Computed values

formula & space group & case & method & remark & result \\
\hline
Cs3BiO3 & P213 & (100) surface plane, terminated by Cs2O over O, from the bulk band edges & r2SCAN+rVV10 & - & CBM depth below vacuum 0.01 eV \\
ordered In0.5Al0.5As & R3m & vacancy on the Al sublattice (VAl) & r2SCAN+rVV10 with HSE06 band edges & further charges may be stable & (0/1+) CTL above the VBM 0.47 eV; (0/1+) CTL below the CBM 0.92 eV; (3-/0) CTL above the VBM 0.73 eV; (3-/0) CTL below the CBM 0.65 eV \\